First-principles data

r2SCAN+U+rVV10 predicts that Fe1 H6 N1 O6 P2 [P63mc] has a crystal density of 2.49 g/cm^3. r2SCAN+rVV10 predicts that Tl3Ce2YS6 [C2/m] has a 4d orbital population per Y atom (occupied states) of 1.7, a 3p orbital population per S atom (occupied states) of 4.7 and a DOS-weighted average of E − E_VBM over occupied S 3p states of -3.26 eV. r2SCAN+U predicts that F6 Hg3 Mo1 Se2 [P-1] has a valence-band effective DOS at 300 K of 1e+20 cm⁻³, a separation of the two highest valence bands in the VBM spin channel of 0.04 eV and a separation of the valence-band edges of the two spin channels of 1.58 eV. r2SCAN+U+rVV10 predicts that Cl12 Fe1 Mg5 [C2/m] has an in-plane electron effective mass of 7.5 mₑ, an electron effective mass m_n* (density of states) of 5.1 mₑ, a N_C (300 K) of 2.9e+20 cm⁻³, an energy separation to the next conduction band of the same spin of 0.20 eV, a spin splitting between the conduction band edges of 1.95 eV and a hole mass of 11 mₑ. DFT-r2SCAN gives Hf1 Rh2 Y1 [P4/mmm] a Rh-site V_zz of -0.74 ×10²¹ V/m² and a rhodium electric field gradient (EFG) asymmetry parameter of 0.00. DFT-r2SCAN gives Ba3CaNi [Pm-3m] an imaginary part of the interband dielectric function at 0.5 eV of 33, an imaginary part of the interband dielectric function at 0.75 eV of 37, an imaginary part of the interband dielectric function at 1 eV of 27, an imaginary part of the interband dielectric function at 1.25 eV of 23, an imaginary part of the interband dielectric function at 1.5 eV of 14 and an imaginary part of the interband dielectric function at 2 eV of 9.8. r2SCAN+rVV10 predicts that As1 Ba1 Ir1 [P213] has a size of the As NMR quadrupolar coupling C_Q of 53.2 MHz and a max. NQR freq. (As) of 26.6 MHz. DFT-r2SCAN gives Au3 Ga1 Zn1 [P21/m] an imaginary part of the interband dielectric function at 3 eV of 7.1 and an imaginary part of the interband dielectric function at 5 eV of 4.5. r2SCAN+rVV10 gives Ga1 Nb2 Te4 [C2/m] a mean atoms-in-molecules (AIM) basin volume for Ga of 20.9 Å3, a mean atoms-in-molecules (AIM) basin volume for Nb of 15.8 Å3 and a mean atoms-in-molecules (AIM) basin volume for Te of 32.7 Å3. DFT-r2SCAN predicts that Ga1 Sn1 V6 [Pm-3] has a shear modulus G of 72.3 GPa, a Young's modulus (Y) of 182 GPa, a ν of 0.26, a crystal density of 6.86 g/cm^3, a bulk modulus −V(∂P/∂V) of 125 GPa and a universal anisotropy factor A_U of 0.12. r2SCAN+U gives Co1 K1 O2 [I-42d] a pressure derivative of the band gap of -23.5 meV/GPa, a calculated volumetric deformation potential of the energy gap of 1.36 eV, a calculated volume deformation potential of the minimum direct band gap of 1.36 eV, a slope of ln(magnetic moment) vs. ln(volume) of 0.07 and a bulk modulus −V(∂P/∂V) of 57.8 GPa. DFT-r2SCAN gives indium vanadate [Pnc2] a pressure derivative of the band gap of 2.1 meV/GPa, a calculated volumetric deformation potential of the energy gap of -0.29 eV, a calculated volume deformation potential of the minimum direct band gap of -0.85 eV and a bulk modulus −V(∂P/∂V) of 138 GPa. In the lab, InVO4 (CrVO4-type, Cmcm) shows a bulk modulus of 69 GPa. In the lab, InVO4 (phase II) shows a pressure slope of the gap of 13.5 meV/GPa (optical absorption).